First-principles data

- CrPtO2 (C2/m, monoclinic): r2SCAN+rVV10 net spin moment 0.0 μB/atom
- NiPtCo2 (Pmmm, orthorhombic): PBEsol net spin moment 1.1 μB/atom
- ferric niobate (Cmmm, orthorhombic), collinear AFM, moments changing sign from one (010) plane to the next: PBEsol net spin moment 0.0 μB/atom
- molysite (FeCl3) (R-3), +3% uniaxial strain along [11-20]: HSEsol (remark: not the ground state) net spin moment 1.2 μB/atom
- Mn2PBr (Cm, monoclinic), +1% uniaxial deformation along [100]: PBEsol net spin moment 0.0 μB/atom
- VSiC2 (P3m1, trigonal): RPBE net spin moment 0.1 μB/atom
- rhombohedral lanthanum iron oxide (R-3c, rhombohedral): WC net spin moment 0.7 μB/atom [expt.: LaFeO3 (orthorhombic perovskite, Pnma): saturation moment per atom = 0.0088 μB (single crystal, in a saturating field, weak ferromagnetic moment of canted antiferromagnet)]
- MoYSe3 (P3m1, trigonal), +3.6% (0001) biaxial strain, out-of-plane dimension fixed: PBE net spin moment 0.4 μB/atom